Task: estimate the r²SCAN result for ErNiGa4 (Cmcm, no. 63).
Answer: unscreened Drude plasma energy 4.88 eV, minimum unscreened ħω_p over polarizations 3.68 eV, energy of the lowest plasmon mode 14.73 eV, −ε<sub>1</sub>/ε<sub>2</sub> at 633 nm 0.11, solar energy absorption of an opaque layer 36 % and fraction of daylight transmitted by a 10-nm-thick film 16 %

Task: estimate the r²SCAN result for tetragonal Ni<sub>3</sub>MgLa<sub>2</sub>Sb<sub>4</sub> (P-4m2, #115).
Answer: unscreened Drude plasma energy 2.71 eV, minimum unscreened ħω_p over polarizations 2.16 eV, energy of the lowest plasmon mode 14.55 eV, solar energy absorption of an opaque layer 49 %, fraction of daylight transmitted by a 10-nm-thick film 27 % and spectral width of the hyperbolic regime 0.00 eV